Crystal & Space group & Case & Method & Theoretical band gap E$_{g}$ [eV] \\
\hline
CoMo$_{3}$ & #223 & - & PBEsol+DMFT & 0.00 \\
Hf$_{4}$GeSi & #97 & - & r2SCAN+D3(BJ)-ATM & 0.00 \\
RbNa2AgS2 & Pnnm & - & DFT-PBEsol & 2.20 \\
LaHS2 & P21/m & -2% uniaxial strain along [100] & DFT-HSE06 & 3.39 \\
BAl$_{2}$N$_{3}$ & #9 & (100)-plane biaxial strain: -1% & PBE0-1/3 & 5.59 \\
Ru$_{3}$Mo$_{2}$Ti & #123 & same cell size and shape as TiTa$_{2}$Ru$_{3}$ & DFT-HSE06 & 0.00 \\
AuCa$_{2}$N & #160 & - & r2SCAN+rVV10 & 0.87 \\
CuPtSb$_{2}$ & #164 & - & DFT-PBEsol & 0.00 \\